Crystal, Case, Method, Remark, Result
dissociation of CFClI₂ into CFClI and I in the gas phase, -, PBE0-D3(BJ)//ωB97X-D3(BJ), not checked against measurements, BDE at 0 K 1.75 eV
wurtzite AlN containing 16.7 at.% lutetium relative to total cations, "(0001) film at -3% biaxial strain, one quasi-random Al40Lu8N48 cell, uniform polarization reversal through the layered hexagonal structure", r²SCAN+rVV10, this method missed its lab check; real films switch at far lower fields, "forward intrinsic coercive field (maximum-slope estimate from the switching path) 48.6 MV/cm; intrinsic coercive field from the maximum slope of the switching path, backward 48.4 MV/cm"